First-principles data

WCuAl (P3₁12), (0001) slab, 8.5 Å thick film
functional: DFT-r2SCAN
density of states within about 0.2 eV of the Fermi level: 0.638 states/eV per atom

V₅Cr₃ (P4/mmm), (110) slab, 10.2 Å thick film
functional: DFT-HSE06
remark: doubtful: it includes the strain energy of another functional's geometry
surface energy: 2.97 J/m2

SnZnSeTe, sheet
functional: HISS
remark: doubtful
electron affinity: 4.52 eV

monoclinic V₆C₅ (C2/m), Va(C)× (site 3 of 3), 33-atom host supercell
functional: DFT-r2SCAN
mean outward shift of the defect site's first shell of neighbours: 0.054 Å
largest shift of a host atom: 0.085 Å

Ca3PtAl3Sn2 (P-62m), (10-10) surface, 18.8 Å film
functional: DFT (LDA)
work function: 3.50 eV

Ti₂Al (P-62m), Vac(Al)×, 36-atom host supercell
functional: DFT-r2SCAN
mean outward shift of the defect site's first shell of neighbours: -0.006 Å
largest shift of a host atom: 0.064 Å

BaHSeI (Cmc2₁)
functional: r2SCANh
computed band gap: 4.32 eV

TaNbC₂ (R3m)
functional: LAK
density of states within about 0.4 eV of the Fermi level: 0.326 states/eV per atom